r2SCAN run on Li₂Cu₂TeO₆ [C2/m], cadmium on the lithium site (CdLi), 1-in-8 replacement finished: energy of substitution = 2.52 eV
mBEEF run on palmierite-type strontium orthovanadate, tantalum on the vanadium site (Ta_V), 1-in-4 replacement (remark: doubtful: it includes the strain energy of another functional's geometry) finished: energy of substitution = -0.60 eV
r2SCAN+D3(BJ)-ATM run on CsYbS₂ [P6₃/mmc], arsenic on the sulfur site (AsS), 1-in-16 replacement finished: energy of substitution = 2.79 eV
PBEsol run on C15 NbCr₂ [Fd3̄m], arsenic on the chromium site (AsCr), 1-in-16 replacement finished: energy of substitution = -1.38 eV
PBEsol run on SrSiO3 [Pm-3m], Ca substituting for Sr, 1 in 8 finished: energy of substitution = -0.28 eV
LDA run on MnFeRh₄Al₂ [P4/mmm], cobalt on the manganese site (CoMn), 1-in-4 replacement (remark: doubtful: it includes the strain energy of another functional's geometry) finished: energy of substitution = 0.65 eV
r2SCAN run on ordered Sr₀.₅Ca₀.₅SnO₃ [Pmn2₁], nitrogen on the oxygen site (NO) (site 4 of 4), 1-in-24 replacement finished: energy of substitution = 5.20 eV
PBEsol run on W₂MoVTe₈ [P3m1], bismuth on the tellurium site (Bi_Te) (site 3 of 8), 1-in-24 replacement (remark: doubtful: it includes the strain energy of another functional's geometry) finished: energy of substitution = 1.25 eV
r2SCAN run on Pt₂Al₃ [P3̄m1], lead on the platinum site (PbPt), 1-in-18 replacement (remark: doubtful) finished: energy of substitution = 4.74 eV
r2SCAN+D3(BJ)-ATM run on NbMo2ReS8 [Pmm2], I substituting for S (next to 1 Mo and 2 Nb), 1 in 16 finished: energy of substitution = 0.89 eV
WC run on SrMg₄Y₃ [P4/mmm], lithium on the magnesium site (LiMg), 1-in-16 replacement (remark: doubtful: it includes the strain energy of another functional's geometry) finished: energy of substitution = 0.40 eV
HSE06 run on RuCo2Ni3Al6 [Pmm2], Cu substituting for Ni (next to 8 Al, 5 Ni and 1 Ru), 1 in 6 (remark: doubtful: it includes the strain energy of another functional's geometry) finished: energy of substitution = 0.88 eV
AM05 run on MoFe4Pt [F-43m], Pb substituting for Mo, 1 in 4 (remark: doubtful: it includes the strain energy of another functional's geometry) finished: energy of substitution = 2.30 eV
PET-OMat-S (machine-learned potential) run on hcp Co [P63/mmc], Ge substituting for Co, 1 in 36 finished: energy of substitution = -0.33 eV
MS1 run on B1 calcia, arsenic on the oxygen site (AsO), 1-in-16 replacement (remark: doubtful: it includes the strain energy of another functional's geometry) finished: energy of substitution = 8.13 eV
HSE06 run on Ta₂GaC MAX phase [P6₃/mmc], sulfur on the carbon site (SC), 1-in-8 replacement (remark: doubtful) finished: energy of substitution = 2.74 eV
PBEsol run on ordered Cd₀.₅Hg₀.₅S₀.₅Se₀.₅ [P3m1], tellurium on the sulfur site (TeS) (next to 4 Cd), 1-in-9 replacement finished: energy of substitution = 0.58 eV
PBEsol run on Cu₂Al₃ [P3̄m1], arsenic on the aluminum site (AsAl) (6-fold site), 1-in-18 replacement (remark: doubtful) finished: energy of substitution = 0.89 eV
r2SCAN+D3(BJ) run on 1T-TiS2 [P-3m1], Bi substituting for S, 1 in 18 finished: energy of substitution = 2.44 eV
r2SCAN+D3(BJ) run on β-gallium(II) selenide [P6₃/mmc], tungsten on the gallium site (WGa), 1-in-16 replacement finished: energy of substitution = 4.08 eV
r2SCAN+SOC run on In₅GaAs₂Sb₄ [Pm], phosphorus on the antimony site (PSb) (site 4 of 4), 1-in-8 replacement (remark: doubtful: it includes the strain energy of another functional's geometry) finished: energy of substitution = -0.05 eV
optB88-vdW run on pilsenite (Bi₄Te₃), strontium on the bismuth site (SrBi) (6-fold site), 1-in-16 replacement finished: energy of substitution = -2.75 eV
HSE06 run on L12 Fe₃Ga, gold on the iron site (AuFe), 1-in-24 replacement (remark: doubtful: the cells may differ in a second way, such as a distortion that only some of them made, so their differences needn't come from the stated change) finished: energy of substitution = -0.41 eV
r2SCAN run on hexagonal molybdenum monophosphide, zinc on the molybdenum site (ZnMo), 1-in-27 replacement finished: energy of substitution = 3.00 eV
mBEEF run on β′-lithium nickel phosphate, germanium on the phosphorus site (GeP), 1-in-6 replacement (remark: doubtful: it includes the strain energy of another functional's geometry) finished: energy of substitution = 4.81 eV
TM run on L12 MnPt₃ [Pm3̄m], arsenic on the manganese site (AsMn), 1-in-8 replacement (remark: doubtful: it includes the strain energy of another functional's geometry) finished: energy of substitution = 1.22 eV
HSE06 run on TaS2 [R-3m], Ru substituting for Ta, 1 in 8 (remark: doubtful: it includes the strain energy of another functional's geometry) finished: energy of substitution = 1.01 eV
SOGGA run on TiNb₅Al₂C₄ [P3m1], tin on the niobium site (SnNb) (site 2 of 5), 1-in-20 replacement (remark: doubtful: it includes the strain energy of another functional's geometry) finished: energy of substitution = 3.88 eV
LDA run on rhombohedral ScCuO₂, rhodium on the copper site (RhCu), 1-in-13 replacement (remark: doubtful: it includes the strain energy of another functional's geometry) finished: energy of substitution = 2.26 eV
PBEsol run on CsBeBr3 [C2/m], Se substituting for Br (5-fold site), 1 in 24 finished: energy of substitution = 2.65 eV
r2SCAN run on K4SnO4 [P-1], Sr substituting for K (site 4 of 4), 1 in 16 finished: energy of substitution = -0.94 eV
mBEEF run on TiNbFe₄ [F4̄3m], osmium on the iron site (OsFe), 1-in-16 replacement (remark: doubtful: it includes the strain energy of another functional's geometry) finished: energy of substitution = -0.28 eV